When the 24 Zn atoms in amorphous InGaZnO4 of low density (5.53 g/cm³) (defect-free, quenched sample 1) is calculated with r²SCAN (remark: not checked against measurements; a learned potential made the glass), the mean initial-state Zn 1s binding-energy shift (of the 20 bonded to 4 O, relative to the mean of all) is 0.03 eV and the mean initial-state Zn 1s binding-energy shift (of the 4 bonded to 5 O, relative to the mean of all) is -0.17 eV.

We ran RPBE ΔSCF on r2SCAN+rVV10 geometries on a Mo atom (bonded to 2 O and 2 Cl, and to O of the surface) of intact adsorbed MoO2Cl2 on Ru(0001) surface with a 1/4 ML p(2×2) oxygen adlayer in hcp hollow sites (adsorbate coverage of 0.99 per nm²) (remark: not checked against measurements; at best metastable, as a reacted form is lower; about the mean of a spin-split line; less sure for a transition metal in a compound) and found that its core-level Mo 3d5/2 binding-energy shift (relative to Mo bonded to 2 O and 2 Cl in gaseous MoO2Cl2, after adding the adsorbate-free surface's work function) is -4.80 eV.